First-principles data

Crystal & Symmetry & Case & Method & Remark & Result \\
\hline
2H-tungsten(IV) selenide & P63/mmc & ε_biax = +0.75% in the (0001) plane & r2SCAN+D3(BJ) & - & energy difference ΔE with respect to the unstrained lattice 1.634 meV per atom; average in-plane stress (tensile positive) 1.755 GPa \\
MgZn2Se3 & I-4m2 & -3% biaxial strain in the (001) plane, other dimensions held & DFT-PBEsol & - & energy difference ΔE with respect to the unstrained lattice 18.51 meV per atom; average in-plane stress (tensile positive) -4.327 GPa \\
Al3PAs2 & P3m1 & ε_biax = +0.8% in the (0001) plane & PET-OMat-S+D3(BJ) (machine-learned potential) & - & energy difference ΔE with respect to the unstrained lattice 1.459 meV per atom; average in-plane stress (tensile positive) 1.318 GPa \\
ordered Ga0.2Al0.8N & Imm2 & uniaxial [100] strain of +1% & DFT-PBEsol & - & energy difference ΔE with respect to the unstrained lattice 0.943 meV per atom; longitudinal stress in uniaxial tension (+) or compression (−) 2.961 GPa \\
GaAl2N3 & I-4m2 & -3% uniaxial strain along [001] & DFT-PBEsol & - & energy difference ΔE with respect to the unstrained lattice 4.802 meV per atom; longitudinal stress in uniaxial tension (+) or compression (−) -4.478 GPa \\
MgB2GeO6 & R-3 & (11-20)-plane biaxial strain: +4.5%, cell clamped out of plane & r2SCAN+rVV10 & - & energy difference ΔE with respect to the unstrained lattice 38.68 meV per atom; average in-plane stress (tensile positive) 14.16 GPa \\
RbTaSCl4 & C2 & ε_biax = -2% in the (010) plane & DFT-PBEsol & - & energy difference ΔE with respect to the unstrained lattice 1.351 meV per atom; average in-plane stress (tensile positive) -0.416 GPa \\
zinc-blende gallium mononitride & - & +1.5% [110]/[001] shear strain & PBEsol+D3(BJ) & - & energy difference ΔE with respect to the unstrained lattice 1.213 meV per atom; σ_shear 2.311 GPa \\
Cs3PS3 & R3m & +1.5% strain along [1-100], no Poisson relaxation & DFT-r2SCAN & - & energy difference ΔE with respect to the unstrained lattice 0.474 meV per atom; longitudinal stress in uniaxial tension (+) or compression (−) 0.285 GPa \\
gallium monosulfide & R-3m & +2.25% [11-20]/[0001] shear strain & rVV10 & - & energy difference ΔE with respect to the unstrained lattice 0.342 meV per atom; σ_shear 0.216 GPa \\
cassiterite (tin(IV) oxide) & - & ε_biax = +1.2% in the (110) plane & rigid-ion Morse (force field) & - & energy difference ΔE with respect to the unstrained lattice 5.352 meV per atom; average in-plane stress (tensile positive) 5.814 GPa \\
RbInO2 & R-3m & uniaxial [0001] strain of +3% & BEEF-vdW & - & energy difference ΔE with respect to the unstrained lattice 5.944 meV per atom; longitudinal stress in uniaxial tension (+) or compression (−) 4.044 GPa \\
AlP & P42/mnm & +3% biaxial strain in the (100) plane & GFN1-xTB (tight binding) & - & energy difference ΔE with respect to the unstrained lattice 13.05 meV per atom; average in-plane stress (tensile positive) 3.173 GPa \\
TiNiGa & P-62m & ε_biax = -0.5% in the (10-10) plane & MACE-MPA-0 (machine-learned potential) & - & energy difference ΔE with respect to the unstrained lattice 0.434 meV per atom; average in-plane stress (tensile positive) -1.010 GPa \\
HfSnPtSe6 & R3 & -2.4% biaxial strain in the (0001) plane & rVV10 & - & energy difference ΔE with respect to the unstrained lattice 9.400 meV per atom; average in-plane stress (tensile positive) -2.514 GPa \\
Tl2H2I3Br & Fmm2 & (001)-plane biaxial strain: +1%, cell clamped out of plane & SCAN+rVV10 & - & energy difference ΔE with respect to the unstrained lattice 0.612 meV per atom; average in-plane stress (tensile positive) 0.397 GPa \\
tungstenite (tungsten(IV) sulfide) & P63/mmc & +2.25% [0001]/[1-100] shear strain & GFN1-xTB (tight binding) & doubtful: it relaxed to a cell whose proportions differ from the given one's by over 8% & energy difference ΔE with respect to the unstrained lattice 0.329 meV per atom; σ_shear 0.264 GPa \\
Ba2PbF6 & Immm & ε_biax = -0.8% in the (010) plane & optB88-vdW & - & energy difference ΔE with respect to the unstrained lattice 0.784 meV per atom; average in-plane stress (tensile positive) -0.834 GPa \\
LaNiO2 & P4/mmm & (100)-plane biaxial strain: -3%, cell clamped out of plane & DFT-HSE06 & doubtful & energy difference ΔE with respect to the unstrained lattice 28.70 meV per atom; average in-plane stress (tensile positive) -12.63 GPa \\
BeCN2 & I-4m2 & uniaxial [001] strain of -2% & DFT-r2SCAN & - & energy difference ΔE with respect to the unstrained lattice 4.916 meV per atom; longitudinal stress in uniaxial tension (+) or compression (−) -7.967 GPa \\
Ga2S2Se & Cc & -1% biaxial strain in the (001) plane & rSCAN & - & energy difference ΔE with respect to the unstrained lattice 1.399 meV per atom; average in-plane stress (tensile positive) -0.752 GPa \\
ordered Mg0.4Cd0.4Hg0.2Se0.2Te0.8 & Cm & ε_biax = -1% in the (010) plane & DFT-r2SCAN & - & energy difference ΔE with respect to the unstrained lattice 1.343 meV per atom; average in-plane stress (tensile positive) -0.648 GPa \\
L12 NbRu3 & Pm-3m & +2% uniaxial strain along [001] & PET-OMAD-S (machine-learned potential) & - & energy difference ΔE with respect to the unstrained lattice 3.606 meV per atom; longitudinal stress in uniaxial tension (+) or compression (−) 4.018 GPa \\
Li3SbS4 & P-43m & +1% biaxial strain in the (001) plane, other dimensions held & DFT-PBEsol & - & energy difference ΔE with respect to the unstrained lattice 0.868 meV per atom; average in-plane stress (tensile positive) 0.640 GPa \\